Calculated properties

Q: What does r2SCAN with HSE06 band edges give for an O vacancy (V_O) in Al2O7Sb2Sr (space group R32, no. 155) (site 18f at -0.0 0.61 0.07) (remark: further charges may be stable)?
A: The photoluminescence linewidth at 300 K for recombination of a conduction-band electron with the defect in charge state +1 is 0.59 eV.

Q: What does r2SCAN give for the (110) half-Heusler BiNiZr surface (outermost layer BiNiZr, subsurface BiNiZr)?
A: The directionally averaged tensile surface stress is 2.9 N/m.

Task: estimate the r2SCAN with HSE06 band edges result for Cd-site Cr (Cr_Cd) in Cd3O5Si (space group P4/nmm, no. 129) (site 2c at 0.25 0.25 0.46) (remark: further charges may be stable).
Answer: (3+/2+) thermodynamic transition level above the valence band edge 0.61 eV, (3+/2+) thermodynamic transition level below the conduction band edge 1.91 eV, (2+/1+) thermodynamic transition level above the valence band edge 1.39 eV and (2+/1+) thermodynamic transition level below the conduction band edge 1.13 eV

Q: What does r2SCAN+rVV10 with HSE06 band edges give for Zn-site Li (Li_Zn) in MgSe2Zn (space group R3m, no. 160) (remark: further charges may be stable)?
A: The zero-phonon line for electron capture in charge state 0 is 2.19 eV, the d_FC (electron capture, initial charge state 0) is 0.52 eV, the mean phonon energy E_ph for capture of an electron by the 0 charge state is 29 meV, the lower bound on the HR factor for electron capture at charge 0 is 17.7, the classical energy barrier to non-radiative electron capture by the defect in charge state 0 is 1.33 eV and the PL peak position for radiative electron capture by the 0 charge state is 1.67 eV.

Q: What does r2SCAN give for the (100) BaCuN surface (space group C2/c, no. 15) (outermost layer a half-occupied layer of Cu, subsurface Ba)?
A: The displacement of surface copper atoms away from the middle of the slab is 0.03 Å.

Q: What does r2SCAN give for the (0001) S2Sc3 surface (space group R-3m, no. 166) (outermost layer Sc, subsurface S, Sc and S)?
A: The γ_surf is 1.4 J/m2.

Task: estimate the r2SCAN+rVV10 with HSE06 band edges result for interstitial S (S_i) in LiSTl (space group P4/nmm, no. 129) (remark: further charges may be stable).
Answer: (0/2−) thermodynamic transition level above the valence band edge 1.45 eV and (0/2−) thermodynamic transition level below the conduction band edge 0.06 eV

Task: estimate the r2SCAN with HSE06 band edges result for a Te vacancy (V_Te) in BaGeO6Te (space group P312, no. 149).
Answer: zero-phonon transition energy for hole capture by the q = -1 defect 2.61 eV, d_FC (hole capture, initial charge state -1) 1.46 eV, free-to-bound emission peak (radiative hole capture, initial q = -1) 1.15 eV and full width at half maximum of the emission band at 300 K for hole capture at charge -1 0.68 eV

Q: What does r2SCAN+U give for the (103) K2Mn(SO4)2·2H2O surface (space group P-1, no. 2) (outermost layer O4H, subsurface OH)?
A: The energy of occupied surface states above the valence band maximum is 0.29 eV, the depth of empty surface states below the conduction band minimum is 0.24 eV and the directionally averaged tensile surface stress is 0.5 N/m.

Task: estimate the r2SCAN+rVV10 with HSE06 band edges result for a Cu vacancy (V_Cu) in CdCu2SSnTe3 (space group Cm, no. 8) (in the growth that favours it most).
Answer: formation energy for E_F in the middle of the band gap 0.24 eV

Task: estimate the r2SCAN with HSE06 band edges result for O-site C (C_O) in 2H-AlCuO2 (space group P6_3/mmc, no. 194) (in the growth that favours it most).
Answer: formation energy for E_F in the middle of the band gap 7.11 eV

Q: What does r2SCAN give for the (10-10) surface of ScOsGe (space group P-62m) (ending in Sc over Ge)?
A: The directionally averaged tensile surface stress is 3.4 N/m.

Task: estimate the r2SCAN with HSE06 band edges result for a Bi antisite on the Ag site (Bi_Ag) in Ag3BiO3 (space group I4_1, no. 80) (site 8b at 0.03 0.59 0.12) (remark: further charges may be stable).
Answer: (2+/0) thermodynamic transition level above the valence band edge 1.74 eV, (2+/0) thermodynamic transition level below the conduction band edge 0.88 eV, (0/1−) thermodynamic transition level above the valence band edge 1.84 eV, (0/1−) thermodynamic transition level below the conduction band edge 0.78 eV, (1−/2−) thermodynamic transition level above the valence band edge 1.88 eV and (1−/2−) thermodynamic transition level below the conduction band edge 0.74 eV

Q: What does r2SCAN give for the Mg–C complex (Mg_Zr–C_O) in m-O2Zr (remark: the host may rearrange around C_O(+4))?
A: The association energy (positive = bound) for C_O^{4+} + Mg_Zr^{2-} ⇌ (C_O-Mg_Zr)^{2+} is 3.16 eV.

Task: estimate the r2SCAN with HSE06 band edges result for interstitial O (O_i) in CdMgO2 (space group Cm, no. 8).
Answer: zero-phonon line for electron capture in charge state +1 1.71 eV and d_FC (electron capture, initial charge state +1) 1.26 eV

Task: estimate the DD-RSH-CAM result for Li-site La (La_Li) in ferroelectric LiNbO3 (space group R3c, no. 161) (remark: further charges may be stable).
Answer: zero-phonon line for electron capture in charge state +3 4.54 eV, d_FC (electron capture, initial charge state +3) 1.76 eV, mean phonon energy E_ph for capture of an electron by the +3 charge state 57 meV, lower bound on the HR factor for electron capture at charge +3 31.0, classical energy barrier to non-radiative electron capture by the defect in charge state +3 1.09 eV and PL peak position for radiative electron capture by the +3 charge state 2.78 eV

Q: What does r2SCAN+rVV10 with HSE06 band edges give for an Ag antisite on the As site (Ag_As) in AgAs3Rb2Se6 (space group P2_1/c, no. 14) (site 4e at 0.28 0.09 0.65, in the growth that favours it most)?
A: The defect formation energy of the +2 charge state for E_F at the valence band edge is 1.66 eV, the defect formation energy of the +1 charge state for E_F at the valence band edge is 1.10 eV, the defect formation energy of the 0 charge state for E_F at the valence band edge is 1.20 eV, the defect formation energy of the -1 charge state for E_F at the valence band edge is 1.81 eV, the defect formation energy of the -2 charge state for E_F at the valence band edge is 2.96 eV and the defect formation energy of the -4 charge state for E_F at the valence band edge is 7.36 eV.

Q: What does r2SCAN give for a neutral B vacancy (V_B) in BIr (space group Cmcm, no. 63) (B-rich)?
A: The formation energy before relaxation is 1.20 eV and the variation of the total magnetic moment is 0.0 μB.

Task: estimate the r2SCAN with HSE06 band edges result for Zn-site Pm (Pm_Zn) in BCl2KO3Zn2 (space group R32, no. 155) (remark: further charges may be stable).
Answer: non-4f unpaired-electron count for net charge +1 0.00 and non-4f unpaired-electron count for net charge 0 1

Q: What does r2SCAN give for Ca and Sr on each other's sites in SrCa6Ir (space group C2/c) (charge: 0)?
A: The formation energy of a close antisite pair is 0.07 eV.

Q: What does r2SCAN with HSE06 band edges give for Ca vacancy in Ca4AsPO (space group I4mm) (site 4b at 0 0.5 0.17, in the growth that favours it most) (remark: further charges may be stable)?
A: The defect formation energy of the +4 charge state for E_F at the valence band edge is 3.09 eV, the defect formation energy of the -1 charge state for E_F at the valence band edge is 2.79 eV and the defect formation energy of the -2 charge state for E_F at the valence band edge is 2.85 eV.

Q: What does r2SCAN with HSE06 band edges give for Ga-site Ce (Ce_Ga) in AlGa3O6 (space group P-1, no. 2) (site 2i at 0.08 0.32 0.19)?
A: The (1+/0) thermodynamic transition level above the valence band edge is 3.55 eV and the (1+/0) thermodynamic transition level below the conduction band edge is 1.08 eV.

Q: What does r2SCAN give for the (100) CoScSi surface (space group Pnma, no. 62) (outermost layer Sc, subsurface Co)?
A: The γ_surf is 2.1 J/m2.

Q: What does r2SCAN give for a neutral Cu vacancy (V_Cu) in 2H-CuGaO2 (Cu-rich)?
A: The E_form is 1.0 eV.